DFT-PBEsol gives NaBeP (space group P-6m2) an enthalpy of formation of -0.43 eV/atom.

DFT-r2SCAN gives rhombohedral ordered In0.4Al0.6P0.8As0.2 (space group R3m) an average volume per atom of 23.0 Å3/atom.

DFT-r2SCAN predicts that AlB2-type ZrB2 (+4.5% shear strain between [0001] and [1-100]) has a theoretical bandgap energy of 0.00 eV.

vdW-DF-cx predicts that tetragonal niobium nickel germanide (NbNiGe) (space group I4/mmm) has an enthalpy of formation of -0.51 eV/atom.

DFT-HSE06 gives CaSc3N (space group Pm-3m) a theoretical bandgap energy of 0.00 eV.

DFT-HSE06 gives tetragonal Hf-Ta-In compound HfTaIn4 (space group P4/mmm) an average volume per atom of 22.4 Å3/atom.

DFT-PBEsol gives monoclinic calcium vanadium oxide (CaV2O6) (space group C2/m) (-4.5% biaxial strain in the (001) plane) a theoretical lowest direct bandgap of 3.011 eV.

MS-PBEl predicts that orthorhombic Ca4MgTe2S3 (space group Imm2) has an enthalpy of formation of -1.75 eV/atom.

DFT-r2SCAN gives orthorhombic barium copper arsenide (BaCu4As2) (space group Cmmm) a distance from copper to the furthest atom in its first coordination sphere of 2.904 angstrom.

DFT-PBEsol predicts that rhombohedral ordered In0.5Al0.5P0.5Sb0.5 (space group R3m) (-3.6% biaxial strain in the (0001) plane, other dimensions held) has a density of states within about 0.2 eV of the Fermi energy of 0.163 states/eV per atom, a mean magnitude of the group velocity on the Fermi surface of 4.328 10⁵ m/s, an E(ε) − E(0) of 29.17 meV atom⁻¹ and an average in-plane stress (tensile positive) of -4.908 GPa.

WC gives PdAg2F6 (space group P-31m) (remark: doubtful: it includes the strain energy of another functional's geometry) an enthalpy of formation of -1.20 eV/atom.

DFT-r2SCAN gives L12 Pt3Sn a lowest zone-center optical phonon frequency (negative if imaginary) of 86.83 cm^-1.

DFT-r2SCAN predicts that monoclinic AlSbAs2 (space group Cm) has an enthalpy of formation of -0.11 eV/atom.

PET-OMat-S (machine-learned potential) predicts that monoclinic ordered Zr0.5Ti0.5Ge0.5Si1.5 (space group C2) has an enthalpy of formation of -0.49 eV/atom.

GW (G0W0@HSE06) gives hexagonal Ga5C3N (space group P63mc) (on the lattice of Al5C3N) a theoretical lowest direct bandgap of 1.899 eV.

DFT-HSE06 predicts that NbMo2Rh (space group Ama2) has a theoretical bandgap energy of 0.00 eV.

DFT-r2SCAN predicts that rhombohedral copper zirconium nitride (CuZr2N) (space group R-3m) has an enthalpy of formation of -0.95 eV/atom.

r2SCAN+rVV10 gives Ge4I5Br3 (space group Cm) (remark: doubtful) a directional harmonic mean hole mass ⟨1/m_h*⟩⁻¹ of 1.299 m_e.

SevenNet-l3i5 (machine-learned potential) gives YScTi (space group I4mm) an enthalpy of formation of 0.16 eV/atom.

DFT-r2SCAN gives orthorhombic tantalum vanadium carbide (TaV2C) (space group Cmcm) an enthalpy of formation of -0.47 eV/atom.

r2SCAN-L predicts that tetragonal Hf-Mo-In compound Hf2MoIn (space group P4/mmm) (at 4 GPa) has an average volume per atom of 19.4 Å3/atom.

DFT (LDA) predicts that rhombohedral manganese oxide (MnO) (space group R3m) has a total magnetic moment per atom of 0.00 μ_B/atom.

DFT (LDA) predicts that tetragonal V-Pd compound V8Pd (space group I4/mmm) (at 4.5 GPa) has a density of states within about 0.2 eV of the Fermi energy of 0.965 states/eV per atom.

r2SCAN-L predicts that Ti5Mo3 (space group P4/mmm) has an enthalpy of formation of -0.04 eV/atom.